Calculated properties

amorphous Ga-Zn oxide (Ga:Zn = 5:1), O atom (neighbours Ga at 1.84 Å (which has 4 O), Ga at 1.84 Å (4 O), Zn at 2.06 Å (4 O); 2.35 Å from the defect) at an O vacancy (charge +2; the missing O was bonded to 3 Ga and 1 Zn; nearest metals Zn at 2.3 Å, Ga at 2.4 Å, Ga at 2.5 Å, Ga at 2.6 Å and Ga at 3.2 Å) by LAK ΔSCF on r2SCAN geometries (remark: not checked against measurements; a learned potential made the glass; includes a lasting rearrangement of the glass; without the cell's charged background, about 0.2 eV higher per unit of positive charge) => O 1s chemical shift in binding energy, referenced to the average of all O sites in the defect-free film 0.26 eV
α-quartz SiO2, interstitial sodium atom neighboring a gallium-on-silicon substitution, charge 0, atom: O with 1 Si at 1.59 Å, 1 Ga at 1.85 Å and 1 Na at 2.16 Å, 1.8 Å from the defect by PBEsol ΔSCF on r2SCAN geometries (remark: such values missed their lab check) => O 1s core-level shift relative to the perfect crystal -1.00 eV